## ferroelectric orthorhombic hafnium(IV) oxide, O_i-Ti_Hf pair, charge state +2, 3-fold coordinated O site, C1 symmetry
HSE06 at r2SCAN's lattice results
bond length O-O (the shortest at the defect): 1.427 Å
bond length O-O (the 2nd shortest at the defect): 1.443 Å